Simulation summary

ωB97M-V/SMD//B3LYP-D4 with no outer waters predicts that Ga(C6H19N4)(OH)(H2O)2³⁺ (aq) (octahedral, singlet, ligand bound by 3 amine N, protonated at amine N; ligand, in any protonation state: triethylenetetramine) has a lowest Wiberg bond order from Ga to the ligand's amine N of 0.40, a highest Wiberg bond order from Ga to the ligand's amine N of 0.43, a Wiberg bond order from Ga to hydroxide of 0.61, a lowest Wiberg bond order from Ga to water of 0.33 and a highest Wiberg bond order from Ga to water of 0.34.